Simulation summary

Within B3LYP-D4/C-PCM with 12 explicit outer waters, [Ce(C2O4)2(H2O)4]− in water (dodecahedral, doublet, ligand bound by 4 carboxyl O; ligand, in any protonation state: oxalate) is found to have a mean cerium–carboxyl oxygen bond length of 2.490 Å, an average Ce–O_w bond distance of 2.620 Å, a no. of H-bonds donated to outer H₂O of 6 and a hydrogen-bond number N_HB (donor: outer waters, acceptor: solute) of 9.